First-principles data

the gas-phase dissociative ionization e⁻ + C6F14 → CF3CFCF2CF2CF2CF3 + F⁺ + 2 e⁻, parent molecule: perfluorohexane / PBE0-D3(BJ)//ωB97X-D3(BJ) / thermochemical threshold energy at 0 K: 22.12 eV